Computed values

Q: What does DFT (PBEsol) give for a freestanding sheet of Sn3SSe5 (remark: doubtful)?
A: The ionization potential is 5.96 eV.

Q: What does WC give for a freestanding sheet of SnBiSbTe4 (both in-plane lattice constants changed by -3%)?
A: The ionization potential is 4.61 eV.

Task: estimate the DFT (r2SCAN) result for a freestanding sheet of Bi5SbSeTe8 (uniaxially strained by +1.5% along a shortest lattice vector).
Answer: ionization potential 5.45 eV

Q: What does HSE06@PBE give for a freestanding sheet of AlBN2?
A: The ionization potential is 6.28 eV.